With r2SCAN on HSE06 geometries, we obtain for a substitutional Pt atom paired with a substitutional Se atom in Si (charge 0, spin 1, about C3v symmetry, nucleus: Si with 1 Pt at 2.32 Å and 3 Si at 2.34 to 2.36 Å, 2.32 Å from the atom with the most spin, mean of 3 alike) (remark: the ground state is unsure; sensitive to the k-mesh) an atomic spin population (Voronoi partitioning) of 0.202 electrons. With HSE06, we obtain for a P-vacancy complex in Ge (at the measured lattice, charge -2, spin 1/2, about Cs symmetry, nucleus: P with 3 Ge at 2.38 Å, part of the defect, 3.62 Å from the atom with the most spin) (remark: probably depends on the cell's size; sensitive to the k-mesh) an atomic spin population (Voronoi partitioning) of 0.006 electrons and a Nd↑ − Nd↓ in the atom's PAW sphere of 0.001 electrons. With HSE06, we obtain for Cr substituting for Si in sinoite (Si2N2O) (charge +1, spin 1/2, about C1 symmetry, nucleus: Si with 1 O at 1.61 Å and 3 N at 1.70 to 1.77 Å, 3.0 Å from the atom with the most spin) an atomic spin population (Voronoi partitioning) of 0.007 electrons, a s contribution to the site's PAW-sphere spin magnetisation of 0.003 electrons and a local p-channel spin population (PAW-sphere projection) of 0.006 electrons. With r2SCAN on HSE06 geometries, we obtain for C on Si's site next to Ti on Si's site in 4H-SiC in P63mc (4H polytype, charge -1, spin 1/2, on the quasi-cubic site of Si and the quasi-cubic site of Si, about C1 symmetry, nucleus: Si with 4 C at 1.83 to 1.90 Å, 3.03 Å from the atom with the most spin) an atomic spin population (Voronoi partitioning) of 0.012 electrons. Calculations on Ti on Hf's site next to interstitial H in HfO2 in Pca21 (charge -2, spin 1/2, about C1 symmetry, nucleus: Hf with 7 O at 2.05 to 2.22 Å, 3.4 Å from the atom with the most spin) with HSE06 (remark: the electron may be partly the host's own) yield an atomic spin population (Voronoi partitioning) of 0.001 electrons and a Nd↑ − Nd↓ in the atom's PAW sphere of 0.001 electrons. With HSE06, we obtain for Li substituting for Ga paired with Ti substituting for Ga in beta-Ga2O3 in No. 12 (charge 0, spin 1/2, on the Ga site with 4 O at a mean 1.84 Å and the Ga site with 6 O at a mean 2.00 Å, about C1 symmetry, nucleus: Ti with 6 O at 1.75 to 2.21 Å, part of the defect, 4.52 Å from the atom with the most spin) an atomic spin population (Voronoi partitioning) of 0.000 electrons. With DD-PBE0 on HSE06 geometries, we obtain for a H interstitial defect paired with a H interstitial defect in C-type Y2O3 (charge -1, spin 1/2, about C3 symmetry, nucleus: Y with 6 O at 2.25 to 2.34 Å, 4.44 Å from the atom with the most spin, mean of 3 alike) (remark: this charge is never the stable one) an atomic spin population (Voronoi partitioning) of 0.001 electrons. With r2SCAN on HSE06 geometries, we obtain for Si substituting for Hf paired with interstitial O in HfZrO4 in No. 7 (polar orthorhombic phase, Hf and Zr in alternate (001) planes, charge -1, spin 1/2, about C1 symmetry, nucleus: Hf with 7 O at 2.04 to 2.22 Å, 3.42 Å from the atom with the most spin) (remark: this charge is never the stable one) an atomic spin population (Voronoi partitioning) of 0.004 electrons. With r2SCAN on HSE06 geometries, we obtain for Os substituting for Ge in rutile GeO2 (charge +1, spin 3/2, about D2h symmetry, nucleus: Os with 6 O at 1.93 to 1.94 Å, part of the defect and with the most spin) (remark: the ground state is unsure) an atomic spin population (Voronoi partitioning) of 1.963 electrons. With PBEsol on HSE06 geometries, we obtain for W substituting for In paired with a Zn antisite on the Ga site in InGaZnO4 in No. 10 (Ga and Zn ordered in rows, charge 0, spin 1, on the In site with 6 O at a mean 2.19 Å, about Cs symmetry, nucleus: W with 6 O at 2.02 to 2.14 Å, part of the defect and with the most spin) (remark: sensitive to the k-mesh) an atomic spin population (Voronoi partitioning) of 1.298 electrons. With r2SCAN on HSE06 geometries, we obtain for Ag substituting for Zn paired with N substituting for O in ZnO (charge +2, spin 1, about Cs symmetry, nucleus: Ag with 1 N at 2.13 Å and 2 O at 2.25 Å, part of the defect, 2.13 Å from the atom with the most spin) an atomic spin population (Voronoi partitioning) of 0.159 electrons. Calculations on Sn on La's site in hexagonal La2O3 in P-3m1 (charge -2, spin 1/2, about C1 symmetry, nucleus: La with 7 O at 2.34 to 3.04 Å, 3.67 Å from the atom with the most spin) with DD-PBE0 on HSE06 geometries (remark: this charge is never the stable one) yield an atomic spin population (Voronoi partitioning) of 0.046 electrons. Calculations on Mo substituting for In paired with Si substituting for In in c-In2O3 (charge +2, spin 1, on the In site with 6 O at a mean 2.19 Å and the In site with 6 O at a mean 2.19 Å, about C1 symmetry, nucleus: Si with 4 O at 1.68 to 1.70 Å, part of the defect, 3.38 Å from the atom with the most spin) with DD-PBE0 on HSE06 geometries yield an atomic spin population (Voronoi partitioning) of 0.002 electrons. With DD-PBE0 on HSE06 geometries, we obtain for C substituting for Si paired with Mg substituting for Si in beta-Si3N4 (charge -1, spin 1/2, about C1 symmetry, nucleus: Si with 4 N at 1.68 to 1.75 Å, 3.24 Å from the atom with the most spin) an atomic spin population (Voronoi partitioning) of 0.004 electrons. With r2SCAN on HSE06 geometries, we obtain for Cl substituting for O paired with Ga substituting for Zr in monoclinic ZrO2 in No. 14 (charge -1, spin 1/2, on the O site with 3 Zr at a mean 2.09 Å, about C1 symmetry, nucleus: Zr with 7 O at 2.05 to 2.30 Å, 5.64 Å from the atom with the most spin) (remark: this charge is never the stable one) an atomic spin population (Voronoi partitioning) of 0.009 electrons. With DD-PBE0 on HSE06 geometries, we obtain for Si substituting for Al paired with Si substituting for Al in α-Al2O3 (charge -1, spin 1/2, about C3 symmetry, nucleus: Si with 3 O at 1.63 Å and 1 Si at 2.15 Å, part of the defect, 2.15 Å from the atom with the most spin) (remark: this charge is never the stable one) an atomic spin population (Voronoi partitioning) of 0.004 electrons. With HSE06, we obtain for Ca on Al's site next to Hf on Al's site in wurtzite AlN in P63mc (charge +1, spin 1/2, about C1 symmetry, nucleus: Hf with 4 N at 1.98 to 2.05 Å, part of the defect, 4.74 Å from the atom with the most spin) an atomic spin population (Voronoi partitioning) of 0.000 electrons. With DD-PBE0 on HSE06 geometries, we obtain for Sn substituting for As in GaAs (charge 0, spin 1/2, about C1 symmetry, nucleus: As with 4 Ga at 2.45 to 2.47 Å, 3.99 Å from the atom with the most spin) (remark: probably depends on the cell's size; sensitive to the k-mesh) an atomic spin population (Voronoi partitioning) of 0.041 electrons. With r2SCAN on HSE06 geometries, we obtain for Mg substituting for Ga paired with a H interstitial defect in GaP (charge -1, spin 1/2, about Cs symmetry, nucleus: Ga with 4 P at 2.34 to 2.37 Å and 1 H at 2.61 Å, 3.88 Å from the atom with the most spin, mean of 2 alike) (remark: this charge is never the stable one) an atomic spin population (Voronoi partitioning) of 0.011 electrons. Calculations on Ir substituting for Ga in GaN (charge +1, spin 1/2, about Cs symmetry, nucleus: Ir with 4 N at 1.97 to 2.00 Å, part of the defect and with the most spin) with r2SCAN on HSE06 geometries yield an atomic spin population (Voronoi partitioning) of 0.547 electrons. Calculations on S substituting for O paired with an O monovacancy in low quartz (SiO2) (charge -1, spin 1/2, about C1 symmetry, nucleus: Si with 4 O at 1.58 to 1.62 Å, 5.18 Å from the atom with the most spin) with PBEsol on HSE06 geometries (remark: a lower, rearranged state exists) yield an atomic spin population (Voronoi partitioning) of 0.008 electrons. With r2SCAN on HSE06 geometries, we obtain for F substituting for O paired with a H interstitial defect in hafnon (HfSiO4) (charge +1, spin 1/2, about C1 symmetry, nucleus: Si with 3 O at 1.60 to 1.61 Å and 1 F at 1.70 Å, 1.98 Å from the atom with the most spin) (remark: this charge is never the stable one) an atomic spin population (Voronoi partitioning) of 0.012 electrons. With PBEsol on HSE06 geometries, we obtain for vanadium substituting for Ti in rutile TiO2 in No. 136 (charge 0, spin 1/2, about C2v symmetry, nucleus: Ti with 6 O at 1.94 to 1.98 Å, 3.58 Å from the atom with the most spin, mean of 4 alike) (remark: its structure isn't quite that of the measured centre) an atomic spin population (Voronoi partitioning) of 0.015 electrons. Calculations on Re substituting for Si in zinc-blende SiGe (an ordered alloy, charge +1, spin 1, about Td symmetry, nucleus: Si with 4 Ge at 2.40 to 2.41 Å, 3.96 Å from the atom with the most spin, mean of 12 alike) with PBEsol on HSE06 geometries (remark: another electronic state than HSE06's; not a gapped ground state in this method) yield an atomic spin population (Voronoi partitioning) of 0.015 electrons.